[DFT (LDA)] tetragonal intermetallic MgTi2Pt9 (space group P4/mmm, no. 123) (remark: doubtful: it includes the strain energy of another functional's geometry): E_f = -0.85 eV/atom
[DFT-PBEsol] orthorhombic GeSiO4 (space group Cmmm, no. 65): E_f = -2.24 eV/atom
[DFT (r2SCAN)] monoclinic Ba2Ca2Au4BiSb3 (space group Cm, no. 8) (remark: doubtful: it includes the strain energy of another functional's geometry): E_f = -0.96 eV/atom
[DFT (r2SCAN)] NbS3 (space group Cmcm) (remark: doubtful: it includes the strain energy of another functional's geometry): E_f = -0.92 eV/atom
[SCAN] cubic intermetallic Hf3Pt (space group Pm-3n, no. 223) (remark: doubtful: it includes the strain energy of another functional's geometry): E_f = -0.72 eV/atom
[SevenNet-0 (machine-learned potential)] orthorhombic intermetallic MnFe5Pd2 (space group Pmmm, no. 47) (remark: doubtful: it relaxed to a cell whose proportions differ from the given one's by over 8%): E_f = 0.01 eV/atom
[DFT (LDA)] rhombohedral ZnAl4Sb4S (space group R3m, no. 160) (remark: doubtful: it includes the strain energy of another functional's geometry): E_f = -0.27 eV/atom
[DFT-PBEsol] MgCrMoO6 (space group Cm): E_f = -2.07 eV/atom
[DFT (r2SCAN)] tetragonal Ag2CdSiO4 (space group I-4, no. 82): E_f = -1.48 eV/atom
[DFT-PBEsol] tetragonal lanthanum rhodium selenide (La3RhSe2) (space group I4/mmm, no. 139): E_f = -1.50 eV/atom
[DFT (r2SCAN)] Mg3ZnO4 (space group Cmmm): E_f = -2.61 eV/atom
[DFT-PBEsol] hexagonal intermetallic MoCu5 (space group P-62m, no. 189): E_f = 0.22 eV/atom
[SevenNet-0 (machine-learned potential)] cubic intermetallic PdAuSn (space group F-43m, no. 216): E_f = -0.17 eV/atom
[hybrid DFT (HSE06)] trigonal GaIn3N3As (space group P3m1, no. 156) (remark: doubtful: it includes the strain energy of another functional's geometry): E_f = 0.06 eV/atom
[RPA@r2SCAN] tetragonal intermetallic Mg2Cu (space group P4/mmm, no. 123): E_f = 0.05 eV/atom; vs measured: Mg2Cu (Fddd): formation enthalpy -28.8 kJ/mol (298 K)
[DFT (r2SCAN)] Pb3SnSe4 (space group R-3m): E_f = -0.61 eV/atom